Computed values

Within r2SCAN, PdSb2O6 in P321 is found to have a Fermi-level density of states of 0.14 per eV per atom. Zr4RhIr in I422, #97 was studied in r2SCAN, where its electric field gradient (EFG) Vzz at zirconium nuclei equals 9.77 ×10²¹ V/m², its zirconium electric field gradient (EFG) asymmetry parameter equals 0.89, its magnitude of the Zr quadrupole coupling constant equals 41.6 MHz, its frequency of the uppermost Zr NQR line equals 11.2 MHz, its electric field gradient (EFG) Vzz at rhodium nuclei equals -8.92 ×10²¹ V/m² and its rhodium electric field gradient (EFG) asymmetry parameter equals 0.00.